DFT results

According to r2SCAN meta-GGA, tetragonal Ir5RhLa8 (I-4, No. 82) has a La-5d N(E_F) per eV per La atom of 0.64, a La-4f N(E_F) per eV per La atom of 0.065, a Rh-4d N(E_F) per eV per Rh atom of 0.20 and an Ir-5d N(E_F) per eV per Ir atom of 0.21.
According to r2SCAN meta-GGA, YSc5Al4 (P4/mmm) has an Y-4d N(E_F) per eV per Y atom of 1.26, a Sc-3d N(E_F) per eV per Sc atom of 0.72 and an Al-3p N(E_F) per eV per Al atom of 0.15.
At the r2SCAN meta-GGA level, orthorhombic InZr4N2 (Cmcm, No. 63) shows a Zr-4d N(E_F) per eV per Zr atom of 0.54, an In-5s N(E_F) per eV per In atom of 0.008, an In-5p N(E_F) per eV per In atom of 0.14 and a N-2p N(E_F) per eV per N atom of 0.052.
According to r2SCAN meta-GGA, Zr2Rh (I4/mmm) has a Zr-4d N(E_F) per eV per Zr atom of 0.62 and a Rh-4d N(E_F) per eV per Rh atom of 0.59.
According to r2SCAN meta-GGA, monoclinic TaHfY2N4 (P2/m, No. 10) has an Y-4d N(E_F) per eV per Y atom of 0.28, a Hf-5d N(E_F) per eV per Hf atom of 0.38, a Ta-5d N(E_F) per eV per Ta atom of 0.80 and a N-2p N(E_F) per eV per N atom of 0.093.
At the r²SCAN+rVV10 level, monoclinic PtNb2Se2S4 (C2/m, No. 12) shows a Pt-5d N(E_F) per eV per Pt atom of 0.10, a Nb-4d N(E_F) per eV per Nb atom of 0.29, a Se-4p N(E_F) per eV per Se atom of 0.078 and a S-3p N(E_F) per eV per S atom of 0.054.
At the r2SCAN meta-GGA level, tetragonal FeMnCr6 (P4/mmm, No. 123) shows a Cr-3d N(E_F) per eV per Cr atom of 0.31, a Mn-3d N(E_F) per eV per Mn atom of 0.19 and a Fe-3d N(E_F) per eV per Fe atom of 0.56.
According to r2SCAN meta-GGA, cubic AgCuPdMg (F-43m, No. 216) has a Pd-4d N(E_F) per eV per Pd atom of 0.19, a Cu-3d N(E_F) per eV per Cu atom of 0.091 and an Ag-4d N(E_F) per eV per Ag atom of 0.043.
According to r2SCAN meta-GGA, cubic CrTeS (F-43m, No. 216) has a Cr-3d N(E_F) per eV per Cr atom of 0.56, a Te-5s N(E_F) per eV per Te atom of 0.012, a Te-5p N(E_F) per eV per Te atom of 0.68 and a S-3p N(E_F) per eV per S atom of 0.29.
According to r2SCAN meta-GGA, cubic InAg2Ce (Fm-3m, No. 225) has a Ce-5d N(E_F) per eV per Ce atom of 0.67, a Ce-4f N(E_F) per eV per Ce atom of 0.42, an Ag-4d N(E_F) per eV per Ag atom of 0.045, an In-5s N(E_F) per eV per In atom of 0.013 and an In-5p N(E_F) per eV per In atom of 0.40.
At the r2SCAN meta-GGA level, Ca2MgIr2 (Immm) shows a Ca-3d N(E_F) per eV per Ca atom of 0.18 and an Ir-5d N(E_F) per eV per Ir atom of 0.70.
At the r2SCAN meta-GGA level, monoclinic Ba6O5F (C2/m, No. 12) shows a Ba-5d N(E_F) per eV per Ba atom of 0.35, an O-2p N(E_F) per eV per O atom of 0.012 and a F-2p N(E_F) per eV per F atom of 0.007.